Computed values

Task: estimate the r2SCAN meta-GGA result for Bi2CuCs5 (space group R-3m).
Answer: volume 46.9 Å3/atom

Task: estimate the vdW-DF-cx result for WNb2HfC4 (space group Cm).
Answer: volume 11.2 Å3/atom

Task: estimate the SevenNet-0 (machine-learned potential) result for ScBi3O6 (space group R-3).
Answer: volume 16.2 Å3/atom

Task: estimate the HSE12s result for HgRhIr2La2 (space group C2/m).
Answer: volume 20.0 Å3/atom

Q: What does MACE-MPA-0 (machine-learned potential) give for Ag2ZnSiS2Se2 (space group P1)?
A: The volume is 23.2 Å3/atom.

Task: estimate the HSE06+D3(BJ) result for Al3GaS4I4 (space group Cm).
Answer: volume 28.1 Å3/atom

Q: What does PET-OMat-S (machine-learned potential) give for TiZr7Si4 (space group Amm2)?
A: The volume is 19.0 Å3/atom.

Task: estimate the r2SCAN meta-GGA result for NbTaTi2C3 (space group R3m).
Answer: volume 11.9 Å3/atom